First-principles data

- strontium iridium oxide (Sr3IrO6) in Fm-3m, with the lattice vectors of Ba3IrO6: r²SCAN magnetic moment 0.30 μ_B/atom
- Cd2Ge3O8 in C2/m, uniaxial strain ε = +2.4% along [100]: TASK effective mass of electrons 0.30 m_e
- Ag-Co compound Ag3Co5 in Pmm2: PBEsol volume per atom 12.9 Å³ per atom
- Ge7Si4C3 in R3m, +1.6% equibiaxial strain in (0001): r²SCAN lattice strain Δd/d0 of the (0001) planes -0.532 %
- HgAl4Sb4Te in R3m: PET-OMAD-S (machine-learned potential) second-order elastic constant C44 21.40 GPa, Poisson's ratio (Voigt–Reuss–Hill average) 0.288, vL (polycrystal) 4.016 km s⁻¹, transverse acoustic velocity vT in polycrystalline form 2.191 km s⁻¹, Debye temperature (elastic) 233.9 K
- gallium sulfide (GaS) in P63/mmc, B4-type starting model: r²SCAN theoretical energy band gap 0.00 eV [measured: GaS (β): band gap = 2.5 eV (indirect)]
- tantalum niobium carbide (Ta2NbC3) in I4/mmm: r²SCAN density of states N(E) averaged over approximately EF ± 0.4 eV 0.290 states/eV per atom, relative energy vs. Cmcm ordering -1.873 meV/atom
- Ti6Ge2Pt in P-62m: HSE06 second-order elastic constant C33 174.3 GPa, second-order elastic constant C44 98.12 GPa, Poisson's ratio (Voigt–Reuss–Hill average) 0.294, vL (polycrystal) 5.908 km s⁻¹, transverse acoustic velocity vT in polycrystalline form 3.193 km s⁻¹, Debye temperature (elastic) 418.9 K
- chalcopyrite AgInSe2 in I-42d, +2.4% uniaxial strain along [001], other dimensions held: evGW0@r2SCAN theoretical lowest direct bandgap 0.701 eV, median energy of optical transitions 4.579 eV [measured: unstrained AgInSe2 (chalcopyrite, I-42d): band gap = 1.24 eV (300 K)]
- GaBNP in C2/m: HSE03 theoretical lowest direct bandgap 2.549 eV
- BaZnCd6 in P4/mmm, +2% biaxial strain in the (110) plane: HSE06 density of states N(E) averaged over approximately EF ± 0.2 eV 0.446 states/eV per atom, strain energy per atom 4.880 meV/atom, ⟨σ∥⟩ (tension positive) 1.415 GPa
- MgCaSTe in Amm2, with the lattice vectors of MgCdSTe: HSE06 theoretical lowest direct bandgap 1.956 eV